Simulation summary

CaBi2Se4 (R-3m), (0001) surface by r2SCAN+rVV10 → surface energy γ 0.1 J/m2
SrAg6O4 (Pnna), (031) surface by r²SCAN → surface energy γ 0.9 J/m2
Mn4FeGe3 (P-31m), (11-22) surface by r²SCAN → surface energy γ 1.3 J/m2
NbFeSb half-Heusler, (110) face, spin-unpolarized by r2SCAN+rVV10 → surface energy γ 2.4 J/m2
Pd3Pb2As (Cmc21, no. 36), (100) face by r²SCAN → surface energy γ 0.7 J/m2
Cs24Pr7AlO24 (Cm, no. 8), (31-2) face by r²SCAN → surface energy γ 0.2 J/m2
KBaVO4 (Pnma, no. 62), (001) face by r2SCAN+rVV10 → surface energy γ 0.7 J/m2
ordered CdSe0.2S0.8 (I-4m2, no. 119), (101) face by r2SCAN+rVV10 → surface energy γ 0.6 J/m2
WIr2 (Pnma, no. 62), (210) face by r²SCAN → surface energy γ 3.4 J/m2
HfTaPd6 (P63/mmc, no. 194), (10-11) face by r²SCAN → surface energy γ 2.0 J/m2
KLuGe2O6 (C2/c, no. 15), (11-1) face by r2SCAN+rVV10 → surface energy γ 0.9 J/m2
Ag8Hg4NiGe3O16 (P1, no. 1), (001) face by r²SCAN → surface energy γ 0.6 J/m2
Bi3PtO7 (C2221, no. 20), (110) face by r2SCAN+rVV10 → surface energy γ 1.0 J/m2
Ag16InAl15Se8S24 (P1, no. 1), (1-10) face by r²SCAN → surface energy γ 0.6 J/m2
ScPd4Au4 (I4/mmm, no. 139), (110) face by r²SCAN → surface energy γ 1.3 J/m2
Sr3In2P4 (Pnnm, no. 58), (110) face by r²SCAN → surface energy γ 0.7 J/m2
SrRu2O6 (P-31m, no. 162), (10-12) face by r²SCAN → surface energy γ 0.9 J/m2
Cu2AlBSe4 (I-4, no. 82), (102) face by r²SCAN → surface energy γ 0.5 J/m2
Au2InGa (P21/m), (001) surface by r²SCAN → surface energy γ 0.7 J/m2
PdGa3(NO2)4(NO3)16 (C2, no. 5), (001) face by r2SCAN+rVV10 (remark: perhaps lowered by a distortion) → surface energy γ 0.2 J/m2
ordered In0.875Al0.125P (F-43m, no. 216), (331) face by r²SCAN (remark: may be polar) → surface energy γ 0.9 J/m2
Pd13Ge2 (P-1), (11-2) surface by RPBE → surface energy γ 1.0 J/m2
Sc6O5 (C2/m, no. 12), (021) face by r2SCAN+rVV10 → surface energy γ 1.6 J/m2
ordered ZnTe0.2S0.8 (R3m, no. 160), (11-20) face by r2SCAN+rVV10 → surface energy γ 0.5 J/m2
Sc4Sb3S (R-3m, no. 166), (01-15) face by r2SCAN+rVV10 → surface energy γ 0.8 J/m2
BiCu8Ga7O16 (C2/m), (130) surface by r²SCAN → surface energy γ 0.7 J/m2
ordered Sn0.25Ge0.5Si0.25 (I-42d, no. 122), (112) face by r2SCAN+rVV10 (remark: may be polar) → surface energy γ 1.2 J/m2
orthorhombic CaZrO3, (100) face by r²SCAN → surface energy γ 1.4 J/m2
LiMgPtAl (F-43m, no. 216), (111) face by r²SCAN → surface energy γ 1.0 J/m2
Ho2Pd2Pb (P4/mbm, no. 127), (221) face by r²SCAN → surface energy γ 1.2 J/m2
CsCuO (Cmcm, no. 63), (110) face by r²SCAN → surface energy γ 0.2 J/m2
La2Ni12P7 (P-6, no. 174), (10-10) face, spin-unpolarized by r²SCAN → surface energy γ 1.2 J/m2